initially bare amorphous HfO2, with O replaced by 2 Cl at 0.8 per nm², recoil ejection of Cl from the surface, single recoil event of 7.342 eV, Cl knocked outward at 0° to the surface normal, starting 0.44 Å below the highest atom, 2 Cl-Hf bonds to the substrate, 1.19 nm² supercell at 0 K / r2SCAN molecular dynamics (remark: the fragment may still share charge with the slab where its flight was stopped; a learned potential made the glass) / normal kinetic energy of the Cl atom at 8.53 fs: 6.69 eV / normal kinetic energy of the Cl atom at 17.82 fs: 5.54 eV / normal kinetic energy of the Cl atom at 26.27 fs: 4.64 eV / normal kinetic energy of the Cl atom at 37.38 fs: 3.75 eV / normal kinetic energy of the Cl atom at 49.59 fs: 3.07 eV / normal kinetic energy of the Cl atom at 62.9 fs: 2.55 eV